Relaxed structures from a DFT study of these cases:
- a 2-atom Mn cluster on Si(111), with one CH3 on each top Si atom
- a 3-atom Mn cluster on Si(111), with one CH3 on each top Si atom
- a 4-atom Mn cluster on Si(111), with one CH3 on each top Si atom
- a 5-atom Mn cluster on Si(111), with one CH3 on each top Si atom
- a 6-atom Mn cluster on Si(111), with one CH3 on each top Si atom

They can include metastable forms and reference structures, such as a clean host or a free molecule. Learned potentials proposed many of the starting structures, and made any amorphous part.

A slab (C9H36Mn5Si54, net moment 25 μB), relaxed in r2SCAN+rVV10 with the first 27 atoms held:
104
Lattice="11.531 0 0 -5.7655 9.9861 0 0 0 29.4" pbc="T T F"
H 1.919 1.111 2
H 5.762 1.111 2
H 9.606 1.111 2
H -0.003 4.44 2
H 3.841 4.44 2
H 7.684 4.44 2
H -1.925 7.769 2
H 1.919 7.769 2
H 5.762 7.769 2
Si 1.919 1.111 3.496
Si 5.762 1.111 3.496
Si 9.606 1.111 3.496
Si -0.003 4.44 3.496
Si 3.841 4.44 3.496
Si 7.684 4.44 3.496
Si -1.925 7.769 3.496
Si 1.919 7.769 3.496
Si 5.762 7.769 3.496
Si 3.841 0.002 4.28
Si 7.684 0.002 4.28
Si 11.528 0.002 4.28
Si 1.919 3.33 4.28
Si 5.762 3.33 4.28
Si 9.606 3.33 4.28
Si -0.003 6.659 4.28
Si 3.841 6.659 4.28
Si 7.684 6.659 4.28
Si 3.839 0.003 6.63
Si 7.684 0.003 6.63
Si 11.527 0.003 6.628
Si 1.917 3.329 6.631
Si 5.761 3.33 6.631
Si 9.604 3.329 6.631
Si -0.005 6.659 6.63
Si 3.84 6.659 6.63
Si 7.682 6.659 6.631
Si -0.005 2.22 7.413
Si 3.838 2.221 7.416
Si 7.682 2.221 7.417
Si -1.927 5.549 7.411
Si 1.917 5.549 7.409
Si 5.761 5.549 7.414
Si -3.849 8.88 7.41
Si -0.004 8.88 7.408
Si 3.841 8.88 7.409
Si -0.005 2.22 9.765
Si 3.839 2.221 9.769
Si 7.682 2.222 9.771
Si -1.928 5.547 9.762
Si 1.919 5.548 9.759
Si 5.762 5.549 9.766
Si -3.849 8.884 9.761
Si -0.002 8.884 9.759
Si 3.844 8.883 9.76
Si -0.004 4.44 10.544
Si -1.925 7.77 10.531
Si 1.919 7.771 10.532
Si 5.764 7.768 10.547
Si 1.916 1.114 10.559
Si 5.76 1.113 10.56
Si 9.604 1.113 10.557
Si 3.838 4.441 10.552
Si 7.682 4.441 10.56
C -1.935 7.774 12.443
C 1.921 7.78 12.439
C 1.904 1.111 12.466
C 5.747 1.108 12.467
C 9.595 1.106 12.464
C -0.016 4.433 12.452
C 3.815 4.447 12.46
C 7.677 4.445 12.466
C 5.753 7.767 12.456
H 0.887 1 12.848
H 4.73 0.994 12.848
H 8.578 0.995 12.847
H 0.583 3.61 12.847
H -1.035 4.317 12.829
H 2.792 4.347 12.83
H -1.324 6.957 12.837
H 2.559 6.982 12.832
H 0.92 7.623 12.848
H 4.732 7.645 12.827
H -2.958 7.656 12.812
H -1.536 8.713 12.834
H 2.294 8.736 12.818
H 2.502 0.29 12.864
H 6.347 0.287 12.866
H 10.193 0.282 12.859
H 2.309 2.043 12.863
H 6.15 2.041 12.864
H 10.002 2.035 12.867
H 4.401 3.623 12.871
H 8.276 3.624 12.866
H 6.662 4.339 12.855
H 0.386 5.366 12.859
H 4.224 5.378 12.86
H 8.089 5.377 12.86
H 6.351 6.949 12.861
H 6.145 8.703 12.859
Mn 3.547 8.054 15.548
Mn -2.065 7.227 15.568
Mn -0.259 5.185 15.801
Mn 2.454 5.563 15.826
Mn 0.676 7.626 16.052

A slab (C9H36Mn5Si54, net moment 5 μB), relaxed in r2SCAN+rVV10 with the first 27 atoms held:
104
Lattice="11.531 0 0 -5.7655 9.9861 0 0 0 29.4" pbc="T T F"
H 1.919 1.111 2
H 5.762 1.111 2
H 9.606 1.111 2
H -0.003 4.44 2
H 3.841 4.44 2
H 7.684 4.44 2
H -1.925 7.769 2
H 1.919 7.769 2
H 5.762 7.769 2
Si 1.919 1.111 3.496
Si 5.762 1.111 3.496
Si 9.606 1.111 3.496
Si -0.003 4.44 3.496
Si 3.841 4.44 3.496
Si 7.684 4.44 3.496
Si -1.925 7.769 3.496
Si 1.919 7.769 3.496
Si 5.762 7.769 3.496
Si 3.841 0.002 4.28
Si 7.684 0.002 4.28
Si 11.528 0.002 4.28
Si 1.919 3.33 4.28
Si 5.762 3.33 4.28
Si 9.606 3.33 4.28
Si -0.003 6.659 4.28
Si 3.841 6.659 4.28
Si 7.684 6.659 4.28
Si 1.924 3.348 6.63
Si 9.612 3.318 6.607
Si -0.012 6.738 6.555
Si 3.857 6.662 6.635
Si -5.736 9.934 6.628
Si 3.843 0.045 6.658
Si 7.68 0.024 6.65
Si 5.749 3.327 6.657
Si 7.655 6.658 6.662
Si 0.005 2.176 7.312
Si -1.898 5.562 7.262
Si 1.883 5.605 7.299
Si 7.694 2.251 7.449
Si 3.836 8.876 7.416
Si 3.823 2.26 7.521
Si 5.739 5.521 7.501
Si -3.792 8.865 7.493
Si -0.014 8.919 7.458
Si -1.213 5.607 9.434
Si 1.285 5.639 9.519
Si 0.01 2 9.603
Si 7.7 2.195 9.817
Si 3.852 8.79 9.768
Si -0.08 8.879 9.837
Si 3.815 2.276 9.924
Si 5.692 5.47 9.886
Si -3.773 8.818 9.881
Si 1.888 1.049 10.617
Si 9.624 0.998 10.551
Si 5.768 1.095 10.622
Si 5.795 7.713 10.602
Mn -1.393 3.593 10.658
Si 7.612 4.387 10.719
Mn 1.345 3.644 10.855
Mn -0.066 6.862 10.945
Si 1.979 7.983 10.884
Si 3.927 4.361 11.123
Si -1.984 8.148 11.294
Mn -2.256 5.789 11.554
Mn 2.085 5.815 11.748
C 6.035 0.996 12.506
C 9.674 1.093 12.459
C 1.59 1.233 12.505
Si -0.104 4.899 12.479
C 5.875 7.637 12.501
H 0.793 1.953 12.708
C 7.585 4.562 12.673
H 6.831 1.674 12.814
H 9.815 2.12 12.815
H 6.873 7.291 12.781
C 2.559 7.991 12.761
H 0.567 9.965 12.764
H 1.304 0.278 12.946
H 10.498 0.503 12.859
H 8.741 0.717 12.878
C 4.506 3.867 12.888
H 5.148 6.927 12.898
H 3.498 8.514 12.917
H 2.483 1.581 13.022
H 5.434 3.316 12.974
H 6.66 5.007 13.024
H 5.71 8.601 12.983
C -2.127 8.908 13.041
H 3.672 0.001 13.118
H 5.151 1.239 13.087
H 7.739 3.601 13.167
H 8.379 5.208 13.15
H 2.732 6.981 13.222
H 3.705 3.263 13.321
H 1.781 8.426 13.389
H 4.581 4.765 13.509
H -3.047 8.566 13.52
H -1.287 8.496 13.605
C -0.263 4.719 14.383
H -1.234 4.306 14.669
H 0.51 4.048 14.767
H -0.149 5.684 14.881

A slab (C9H36Mn5Si54, net moment 15 μB), relaxed in r2SCAN+rVV10 with the first 27 atoms held:
104
Lattice="11.531 0 0 -5.7655 9.9861 0 0 0 29.4" pbc="T T F"
H 1.919 1.111 2
H 5.762 1.111 2
H 9.606 1.111 2
H -0.003 4.44 2
H 3.841 4.44 2
H 7.684 4.44 2
H -1.925 7.769 2
H 1.919 7.769 2
H 5.762 7.769 2
Si 1.919 1.111 3.496
Si 5.762 1.111 3.496
Si 9.606 1.111 3.496
Si -0.003 4.44 3.496
Si 3.841 4.44 3.496
Si 7.684 4.44 3.496
Si -1.925 7.769 3.496
Si 1.919 7.769 3.496
Si 5.762 7.769 3.496
Si 3.841 0.002 4.28
Si 7.684 0.002 4.28
Si 11.528 0.002 4.28
Si 1.919 3.33 4.28
Si 5.762 3.33 4.28
Si 9.606 3.33 4.28
Si -0.003 6.659 4.28
Si 3.841 6.659 4.28
Si 7.684 6.659 4.28
Si 3.84 0.023 6.613
Si 7.703 0.002 6.65
Si 11.517 0.009 6.614
Si -1.916 3.344 6.608
Si 5.761 3.349 6.636
Si 0.023 6.635 6.615
Si 3.851 6.647 6.639
Si -3.826 6.666 6.634
Si 1.947 3.357 6.653
Si 0.006 2.234 7.357
Si 7.688 2.245 7.401
Si -1.903 5.546 7.412
Si 5.782 5.564 7.443
Si -3.855 8.902 7.365
Si -0.015 8.858 7.354
Si 3.863 2.222 7.45
Si 1.938 5.577 7.492
Si 3.858 8.849 7.452
Mn 1.614 9.762 9.452
Si -0.573 8.524 9.592
Si -0.086 2.227 9.685
Si 7.706 2.335 9.749
Si -1.881 5.568 9.735
Si -3.848 8.935 9.669
Si 3.838 2.277 9.814
Si 5.78 5.558 9.804
Si 3.924 8.795 9.826
Si 1.946 5.654 9.873
Si 9.579 1.085 10.544
Si 1.799 1.18 10.5
Si 0.03 4.385 10.533
Si 3.843 4.47 10.623
Si 7.754 4.529 10.573
Si 5.909 7.772 10.594
Si 5.854 1.345 10.8
Mn -2.299 7.597 10.754
Mn 3.802 0.013 11.025
Mn -0.027 6.718 11.13
Si 2.155 7.771 11.132
Mn 0.334 9.192 11.628
C 1.835 1.123 12.426
C 9.664 1.107 12.438
C 3.866 4.258 12.523
C 0.063 4.448 12.451
C 7.792 4.566 12.469
C 6.129 7.812 12.489
C 6.267 1.411 12.688
H -4.35 8.031 12.696
H 1.1 0.418 12.809
H 10.632 0.739 12.775
H 1.624 2.116 12.826
H 9.532 2.113 12.838
H 3.745 3.203 12.772
H 1.032 4.115 12.822
H 7.916 5.603 12.789
H 3.859 6.821 12.798
C 2.973 7.444 12.83
Si -1.329 8.082 12.794
H 8.887 0.47 12.859
H 2.802 0.815 12.866
H 7.21 1.919 12.88
H -0.721 3.833 12.893
H 8.642 4.005 12.859
H 6.883 4.162 12.915
H -0.103 5.465 12.876
H 5.892 6.852 12.949
H 4.807 4.598 12.958
H 3.064 4.813 13.005
H 5.51 8.572 12.966
H 6.353 0.395 13.181
H 5.475 1.889 13.266
H 3.239 8.39 13.304
H 2.223 6.961 13.461
C -1.787 7.847 14.625
H -2.284 6.886 14.784
H -2.479 8.632 14.944
H -0.91 7.891 15.274

A slab (C9H36Mn5Si54, net moment 3.1 μB), relaxed in PBEsol with the first 27 atoms held:
104
Lattice="11.531 0 0 -5.7655 9.9861 0 0 0 29.4" pbc="T T F"
H 1.919 1.111 2
H 5.762 1.111 2
H 9.606 1.111 2
H -0.003 4.44 2
H 3.841 4.44 2
H 7.684 4.44 2
H -1.925 7.769 2
H 1.919 7.769 2
H 5.762 7.769 2
Si 1.919 1.111 3.496
Si 5.762 1.111 3.496
Si 9.606 1.111 3.496
Si -0.003 4.44 3.496
Si 3.841 4.44 3.496
Si 7.684 4.44 3.496
Si -1.925 7.769 3.496
Si 1.919 7.769 3.496
Si 5.762 7.769 3.496
Si 3.841 0.002 4.28
Si 7.684 0.002 4.28
Si 11.528 0.002 4.28
Si 1.919 3.33 4.28
Si 5.762 3.33 4.28
Si 9.606 3.33 4.28
Si -0.003 6.659 4.28
Si 3.841 6.659 4.28
Si 7.684 6.659 4.28
Si 3.839 0.005 6.624
Si 7.684 0.003 6.627
Si 11.529 -0.001 6.625
Si 1.919 3.327 6.621
Si 5.759 3.333 6.624
Si 9.606 3.331 6.625
Si -0.005 6.66 6.625
Si 3.84 6.658 6.626
Si 7.684 6.659 6.625
Si -0.002 2.219 7.399
Si 3.84 2.222 7.406
Si 7.681 2.224 7.398
Si -1.925 5.55 7.404
Si 1.917 5.545 7.394
Si 5.762 5.55 7.404
Si -3.845 8.878 7.403
Si -0.005 8.881 7.4
Si 3.841 8.878 7.405
Si 0.017 2.228 9.745
Si 7.677 2.229 9.744
Si 1.922 5.529 9.738
Si -3.845 8.878 9.749
Si -0.018 8.885 9.747
Si 3.844 2.222 9.754
Si -1.925 5.549 9.75
Si 5.762 5.548 9.75
Si 3.852 8.874 9.756
Si 1.927 1.107 10.545
Si 5.764 1.113 10.547
Si 9.613 1.125 10.493
Si -0.006 4.442 10.544
Si 3.845 4.44 10.547
Si 7.685 4.444 10.543
Si -1.928 7.764 10.544
Si 1.908 7.758 10.479
Si 5.774 7.763 10.546
C 1.926 1.105 12.45
C 9.587 1.134 12.422
C 5.738 1.151 12.449
C -0.012 4.412 12.449
C 7.677 4.453 12.448
C 1.862 7.716 12.402
C -1.921 7.763 12.45
C 3.822 4.458 12.45
C 5.802 7.767 12.453
H 8.52 1.01 12.719
H 0.824 7.545 12.745
H 2.246 8.724 12.75
H 2.583 0.31 12.839
H 10.197 0.276 12.788
H 4.723 0.948 12.827
H 2.288 2.066 12.845
H 6.037 2.146 12.818
H 9.979 2.082 12.823
H 0.617 3.592 12.832
H -1.035 4.267 12.833
H 2.803 4.292 12.835
H 6.655 4.326 12.839
H 8.072 5.405 12.835
H -1.31 6.934 12.843
H 2.52 6.893 12.763
H 6.38 6.912 12.839
H -2.941 7.643 12.847
H -1.511 8.705 12.847
H 6.266 8.692 12.832
H 6.418 0.413 12.912
H 0.916 0.93 12.853
H 8.298 3.64 12.858
H 4.468 3.668 12.862
H 0.371 5.353 12.876
H 4.177 5.422 12.852
H 4.787 7.713 12.887
Mn 2.203 8.075 14.6
Mn 9.08 0.344 14.668
Mn 4.507 8.408 15.792
Mn 2.844 6.781 16.408
Mn 2.377 9.271 16.638

A slab (C9H36Mn5Si54, net moment 3 μB), relaxed in rev-vdW-DF2 with the first 27 atoms held:
104
Lattice="11.531 0 0 -5.7655 9.9861 0 0 0 29.4" pbc="T T F"
H 1.919 1.111 2
H 5.762 1.111 2
H 9.606 1.111 2
H -0.003 4.44 2
H 3.841 4.44 2
H 7.684 4.44 2
H -1.925 7.769 2
H 1.919 7.769 2
H 5.762 7.769 2
Si 1.919 1.111 3.496
Si 5.762 1.111 3.496
Si 9.606 1.111 3.496
Si -0.003 4.44 3.496
Si 3.841 4.44 3.496
Si 7.684 4.44 3.496
Si -1.925 7.769 3.496
Si 1.919 7.769 3.496
Si 5.762 7.769 3.496
Si 3.841 0.002 4.28
Si 7.684 0.002 4.28
Si 11.528 0.002 4.28
Si 1.919 3.33 4.28
Si 5.762 3.33 4.28
Si 9.606 3.33 4.28
Si -0.003 6.659 4.28
Si 3.841 6.659 4.28
Si 7.684 6.659 4.28
Si 0.001 0.002 6.635
Si 3.839 0.002 6.636
Si 7.685 0.003 6.637
Si -1.923 3.329 6.636
Si 1.918 3.327 6.634
Si 5.763 3.33 6.637
Si -0.004 6.658 6.636
Si 3.842 6.657 6.637
Si 7.685 6.658 6.637
Si -0.003 2.219 7.431
Si 3.84 2.221 7.427
Si 7.686 2.222 7.428
Si -1.925 5.547 7.43
Si 1.918 5.546 7.423
Si 5.763 5.549 7.431
Si -3.846 8.877 7.431
Si -0.004 8.879 7.424
Si 3.845 8.879 7.421
Si -0.002 2.22 9.789
Si 3.834 2.224 9.784
Si 7.687 2.224 9.785
Si -1.925 5.548 9.787
Si 1.917 5.534 9.778
Si 5.763 5.549 9.789
Si -3.846 8.878 9.789
Si -0.015 8.885 9.781
Si 3.856 8.886 9.777
Si 1.922 7.768 10.517
Si 1.92 1.109 10.588
Si 5.761 1.12 10.568
Si 9.606 1.113 10.586
Si -0.007 4.438 10.588
Si 3.843 4.441 10.587
Si 7.685 4.441 10.588
Si -1.927 7.764 10.585
Si 5.766 7.766 10.588
C 1.941 7.749 12.45
C 1.93 1.107 12.504
C 5.757 1.127 12.488
C 9.607 1.1 12.5
C -0.01 4.418 12.502
C 3.834 4.443 12.502
C 7.682 4.437 12.504
C -1.917 7.754 12.501
C 5.773 7.768 12.503
H 2.592 6.928 12.795
H 0.901 7.597 12.806
H 2.323 8.726 12.813
H 2.563 0.296 12.893
H 6.382 0.304 12.876
H 10.249 0.297 12.891
H 8.596 0.942 12.905
H 0.916 0.966 12.904
H 4.739 0.988 12.882
H 2.319 2.057 12.898
H 6.156 2.074 12.879
H 9.98 2.052 12.902
H 0.611 3.596 12.886
H 4.448 3.621 12.898
H 8.295 3.614 12.898
H -1.029 4.277 12.89
H 2.815 4.321 12.897
H 6.662 4.317 12.897
H 0.379 5.354 12.93
H 4.239 5.383 12.904
H 8.087 5.378 12.903
H -1.315 6.917 12.887
H 6.408 6.96 12.892
H -2.935 7.646 12.9
H 4.764 7.625 12.915
H -1.491 8.683 12.909
H 6.162 8.719 12.896
Mn 1.794 7.833 14.838
Mn 6.431 0.032 15.49
Mn -0.512 7.829 16.059
Mn 1.213 6.067 16.318
Mn 1.694 8.451 17.163

A slab (C9H36Mn5Si54, net moment 3.1 μB), relaxed in PBEsol with the first 27 atoms held:
104
Lattice="11.531 0 0 -5.7655 9.9861 0 0 0 29.4" pbc="T T F"
H 1.919 1.111 2
H 5.762 1.111 2
H 9.606 1.111 2
H -0.003 4.44 2
H 3.841 4.44 2
H 7.684 4.44 2
H -1.925 7.769 2
H 1.919 7.769 2
H 5.762 7.769 2
Si 1.919 1.111 3.496
Si 5.762 1.111 3.496
Si 9.606 1.111 3.496
Si -0.003 4.44 3.496
Si 3.841 4.44 3.496
Si 7.684 4.44 3.496
Si -1.925 7.769 3.496
Si 1.919 7.769 3.496
Si 5.762 7.769 3.496
Si 3.841 0.002 4.28
Si 7.684 0.002 4.28
Si 11.528 0.002 4.28
Si 1.919 3.33 4.28
Si 5.762 3.33 4.28
Si 9.606 3.33 4.28
Si -0.003 6.659 4.28
Si 3.841 6.659 4.28
Si 7.684 6.659 4.28
Si 3.842 0.005 6.624
Si 7.683 0.001 6.62
Si 11.527 0.002 6.623
Si -1.923 3.329 6.626
Si 1.919 3.33 6.624
Si 5.763 3.328 6.624
Si -3.844 6.657 6.627
Si -0.004 6.657 6.627
Si 3.84 6.657 6.624
Si -0.001 2.219 7.4
Si 3.84 2.223 7.402
Si 7.686 2.217 7.396
Si -1.925 5.547 7.409
Si 1.919 5.549 7.4
Si 5.764 5.547 7.397
Si -3.845 8.879 7.393
Si -0.004 8.879 7.396
Si 3.837 8.878 7.393
Si -0.002 2.222 9.744
Si 3.839 2.224 9.748
Si 7.684 2.207 9.742
Si 5.756 5.544 9.744
Si 1.921 5.55 9.744
Si -3.852 8.894 9.738
Si 0.009 8.89 9.742
Si 3.817 8.891 9.737
Si -1.912 5.545 9.762
Si 1.918 1.12 10.543
Si 5.757 1.117 10.541
Si 9.611 1.116 10.541
Si 0.012 4.434 10.543
Si 3.837 4.44 10.544
Si 7.684 4.426 10.507
Si -1.921 7.784 10.495
Si 1.914 7.764 10.54
Si 5.744 7.778 10.477
C 1.942 1.117 12.449
C 5.762 1.117 12.447
C 9.628 1.088 12.445
C 0.046 4.396 12.444
C 7.674 4.353 12.433
C 3.836 4.451 12.45
C -1.91 7.777 12.426
C 1.903 7.768 12.445
C 5.771 7.778 12.401
H -2.466 6.838 12.722
H 6.842 7.604 12.678
H 5.12 0.317 12.847
H 8.976 0.289 12.834
H 10.648 0.909 12.821
H 2.971 1.016 12.828
H 6.779 0.961 12.841
H 1.528 2.057 12.847
H 5.384 2.073 12.842
H 7.102 3.475 12.782
H -0.545 3.552 12.835
H 3.219 3.629 12.846
H 1.078 4.283 12.811
H 8.732 4.284 12.793
H 7.181 5.304 12.8
H 3.424 5.396 12.838
H 1.246 6.977 12.841
H 5.135 6.955 12.787
H 2.913 7.596 12.849
H -0.87 7.735 12.802
H -2.433 8.685 12.805
H 1.545 8.734 12.836
H 5.427 8.745 12.806
H 1.35 0.287 12.868
H 9.284 2.043 12.872
H 4.852 4.335 12.861
H -0.372 5.314 12.898
Mn 7.939 5.088 14.611
Mn -2.415 7.359 14.615
Mn 6.56 7.231 14.678
Mn -1.54 5.489 15.728
Mn -3.638 6.552 16.498

A slab (C9H36Mn5Si54, net moment 13 μB), relaxed in rev-vdW-DF2 with the first 27 atoms held:
104
Lattice="11.531 0 0 -5.7655 9.9861 0 0 0 29.4" pbc="T T F"
H 1.919 1.111 2
H 5.762 1.111 2
H 9.606 1.111 2
H -0.003 4.44 2
H 3.841 4.44 2
H 7.684 4.44 2
H -1.925 7.769 2
H 1.919 7.769 2
H 5.762 7.769 2
Si 1.919 1.111 3.496
Si 5.762 1.111 3.496
Si 9.606 1.111 3.496
Si -0.003 4.44 3.496
Si 3.841 4.44 3.496
Si 7.684 4.44 3.496
Si -1.925 7.769 3.496
Si 1.919 7.769 3.496
Si 5.762 7.769 3.496
Si 3.841 0.002 4.28
Si 7.684 0.002 4.28
Si 11.528 0.002 4.28
Si 1.919 3.33 4.28
Si 5.762 3.33 4.28
Si 9.606 3.33 4.28
Si -0.003 6.659 4.28
Si 3.841 6.659 4.28
Si 7.684 6.659 4.28
Si 3.843 0.004 6.635
Si 7.68 0.003 6.634
Si 11.527 0.004 6.636
Si 1.919 3.33 6.637
Si 5.764 3.326 6.635
Si 9.606 3.33 6.637
Si -3.845 6.659 6.636
Si -0.004 6.659 6.637
Si 3.839 6.657 6.636
Si -0.003 2.222 7.431
Si 3.841 2.222 7.431
Si 7.686 2.22 7.432
Si -1.924 5.549 7.431
Si 1.917 5.549 7.43
Si 5.764 5.546 7.421
Si -3.845 8.88 7.423
Si -0.004 8.877 7.432
Si 3.837 8.879 7.419
Si -0.003 2.222 9.788
Si 3.842 2.22 9.788
Si 7.684 2.219 9.79
Si -1.924 5.548 9.788
Si 1.916 5.548 9.788
Si 5.763 5.53 9.776
Si -3.834 8.887 9.778
Si -0.006 8.88 9.79
Si 3.822 8.887 9.773
Si 5.757 7.768 10.504
Si 1.918 1.116 10.586
Si 5.762 1.111 10.59
Si 9.608 1.113 10.588
Si -0.004 4.44 10.589
Si 3.836 4.439 10.584
Si 7.689 4.438 10.588
Si -1.924 7.765 10.588
Si 1.914 7.765 10.585
C 5.763 7.772 12.443
C 1.929 1.13 12.499
C 5.762 1.111 12.505
C 9.62 1.094 12.503
C -0.003 4.443 12.504
C 7.691 4.418 12.501
C 3.851 4.451 12.499
C -1.94 7.772 12.502
C 1.916 7.772 12.501
H 5.136 6.94 12.809
H 6.815 7.634 12.762
H 5.367 8.744 12.789
H 1.307 0.327 12.922
H 5.135 0.299 12.9
H 9.003 0.274 12.899
H 2.948 0.996 12.891
H 6.779 0.975 12.9
H 10.64 0.968 12.896
H 9.223 2.035 12.91
H 1.543 2.083 12.887
H 5.372 2.06 12.9
H -0.622 3.626 12.901
H 3.239 3.633 12.905
H 7.061 3.603 12.885
H 1.015 4.317 12.898
H 4.871 4.33 12.888
H 8.708 4.267 12.89
H -0.403 5.389 12.897
H 3.447 5.394 12.894
H 7.314 5.357 12.932
H -2.563 6.959 12.905
H 1.275 6.972 12.897
H -0.929 7.644 12.915
H 2.928 7.619 12.904
H -2.34 8.719 12.894
H 1.542 8.729 12.892
Mn 6.054 7.799 14.867
Mn -3.65 8.346 16.253
Mn 6.635 6.044 16.537
Mn 5.391 8.449 17.151
Mn -4.193 7.481 18.543

A slab (C9H36Mn6Si54, net moment 2 μB), relaxed in r2SCAN+rVV10 with the first 27 atoms held:
105
Lattice="11.531 0 0 -5.7655 9.9861 0 0 0 29.4" pbc="T T F"
H 1.919 1.111 2
H 5.762 1.111 2
H 9.606 1.111 2
H -0.003 4.44 2
H 3.841 4.44 2
H 7.684 4.44 2
H -1.925 7.769 2
H 1.919 7.769 2
H 5.762 7.769 2
Si 1.919 1.111 3.496
Si 5.762 1.111 3.496
Si 9.606 1.111 3.496
Si -0.003 4.44 3.496
Si 3.841 4.44 3.496
Si 7.684 4.44 3.496
Si -1.925 7.769 3.496
Si 1.919 7.769 3.496
Si 5.762 7.769 3.496
Si 3.841 0.002 4.28
Si 7.684 0.002 4.28
Si 11.528 0.002 4.28
Si 1.919 3.33 4.28
Si 5.762 3.33 4.28
Si 9.606 3.33 4.28
Si -0.003 6.659 4.28
Si 3.841 6.659 4.28
Si 7.684 6.659 4.28
Si 3.837 0.004 6.633
Si 7.682 0.004 6.633
Si 11.525 0.004 6.632
Si 1.915 3.331 6.632
Si 5.759 3.333 6.634
Si 9.605 3.331 6.632
Si -0.006 6.659 6.633
Si 3.838 6.66 6.634
Si 7.68 6.66 6.633
Si -0.008 2.223 7.429
Si 3.835 2.225 7.423
Si 7.681 2.225 7.423
Si -1.931 5.55 7.423
Si 1.914 5.55 7.423
Si 5.757 5.552 7.43
Si -3.854 8.882 7.423
Si -0.008 8.881 7.419
Si 3.837 8.881 7.423
Si -0.008 2.226 9.785
Si 3.833 2.23 9.775
Si 7.682 2.231 9.775
Si 1.916 5.55 9.775
Si -1.933 5.551 9.774
Si 5.757 5.555 9.785
Si -3.857 8.885 9.775
Si -0.008 8.883 9.77
Si 3.84 8.884 9.775
Si 1.914 1.117 10.576
Si 5.756 1.12 10.554
Si 9.597 1.116 10.575
Si -0.011 4.449 10.574
Si 3.834 4.446 10.583
Si 7.676 4.447 10.583
Si -1.935 7.774 10.553
Si 1.913 7.772 10.555
Si 5.755 7.774 10.583
C 1.92 1.11 12.485
C 5.751 1.12 12.462
C 9.58 1.106 12.484
C 3.821 4.441 12.489
C 7.672 4.44 12.489
C -0.022 4.458 12.484
C -1.947 7.769 12.461
C 1.911 7.764 12.463
C 5.749 7.777 12.489
H 6.357 0.293 12.847
H 4.734 1 12.846
H -1.355 6.936 12.848
H -2.965 7.676 12.846
H 0.89 7.662 12.846
H 2.535 0.288 12.864
H 10.187 0.286 12.876
H 0.911 0.986 12.883
H 8.56 0.979 12.857
H 2.327 2.044 12.878
H 9.973 2.041 12.888
H 6.158 2.054 12.855
H 0.587 3.646 12.887
H 4.421 3.62 12.885
H 8.281 3.623 12.88
H -1.038 4.345 12.868
H 2.806 4.329 12.874
H 6.659 4.318 12.877
H 0.38 5.402 12.864
H 4.227 5.373 12.886
H 8.071 5.375 12.887
H 2.508 6.935 12.85
H 6.361 6.964 12.883
H 4.737 7.653 12.879
H -1.518 8.699 12.851
H 2.325 8.697 12.854
H 6.146 8.715 12.882
Mn 5.749 0.388 15.472
Mn -1.327 8.116 15.465
Mn 1.32 8.09 15.477
Mn 3.13 0.397 15.921
Mn 8.357 0.402 15.881
Mn -0.047 5.843 15.868

A slab (C9H36Mn6Si54, net moment 2 μB), relaxed in r2SCAN+rVV10 with the first 27 atoms held:
105
Lattice="11.531 0 0 -5.7655 9.9861 0 0 0 29.4" pbc="T T F"
H 1.919 1.111 2
H 5.762 1.111 2
H 9.606 1.111 2
H -0.003 4.44 2
H 3.841 4.44 2
H 7.684 4.44 2
H -1.925 7.769 2
H 1.919 7.769 2
H 5.762 7.769 2
Si 1.919 1.111 3.496
Si 5.762 1.111 3.496
Si 9.606 1.111 3.496
Si -0.003 4.44 3.496
Si 3.841 4.44 3.496
Si 7.684 4.44 3.496
Si -1.925 7.769 3.496
Si 1.919 7.769 3.496
Si 5.762 7.769 3.496
Si 3.841 0.002 4.28
Si 7.684 0.002 4.28
Si 11.528 0.002 4.28
Si 1.919 3.33 4.28
Si 5.762 3.33 4.28
Si 9.606 3.33 4.28
Si -0.003 6.659 4.28
Si 3.841 6.659 4.28
Si 7.684 6.659 4.28
Si 3.838 0.004 6.633
Si 7.683 0.003 6.632
Si 11.524 0.002 6.632
Si 1.916 3.331 6.634
Si 5.758 3.332 6.634
Si 9.603 3.33 6.632
Si -0.005 6.661 6.632
Si 3.837 6.662 6.632
Si 7.68 6.661 6.633
Si -0.008 2.221 7.423
Si 3.835 2.224 7.43
Si 7.678 2.222 7.423
Si -1.93 5.552 7.419
Si 1.915 5.552 7.424
Si 5.755 5.553 7.423
Si -3.852 8.882 7.423
Si -0.006 8.883 7.422
Si 3.836 8.881 7.428
Si -0.006 2.22 9.775
Si 3.835 2.227 9.785
Si 7.677 2.223 9.775
Si -1.93 5.555 9.769
Si 1.917 5.554 9.776
Si 5.751 5.556 9.775
Si -3.853 8.887 9.775
Si -0.004 8.889 9.774
Si 3.836 8.884 9.785
Si 1.912 1.117 10.583
Si 5.755 1.118 10.582
Si 9.598 1.12 10.575
Si -0.01 4.442 10.555
Si 3.832 4.446 10.583
Si 7.673 4.447 10.553
Si -1.93 7.777 10.553
Si 1.91 7.773 10.575
Si 5.758 7.774 10.575
C 1.899 1.112 12.489
C 5.751 1.111 12.489
C 9.582 1.129 12.485
C -0.016 4.432 12.463
C 3.827 4.448 12.49
C 7.659 4.448 12.46
C -1.93 7.777 12.461
C 1.897 7.761 12.484
C 5.762 7.773 12.484
H -1.038 4.323 12.843
H 6.643 4.337 12.845
H 8.072 5.387 12.846
H -1.331 6.943 12.843
H -2.946 7.665 12.848
H 2.503 0.292 12.884
H 6.362 0.295 12.879
H 10.179 0.309 12.891
H 0.884 0.996 12.874
H 4.739 0.986 12.877
H 8.563 1.026 12.863
H 2.302 2.045 12.887
H 6.148 2.047 12.886
H 9.992 2.067 12.87
H 0.585 3.607 12.852
H 4.426 3.626 12.884
H 8.267 3.629 12.853
H 2.812 4.339 12.879
H 0.389 5.367 12.857
H 4.238 5.38 12.884
H 2.504 6.94 12.871
H 6.382 6.958 12.869
H 0.878 7.635 12.86
H 4.754 7.645 12.882
H -1.515 8.707 12.854
H 2.292 8.694 12.89
H 6.161 8.713 12.872
Mn -0.674 4.687 15.51
Mn 8.221 4.898 15.491
Mn -1.843 7.056 15.485
Mn 9.337 2.539 15.886
Mn 0.77 6.886 15.879
Mn 7.071 7.263 15.905
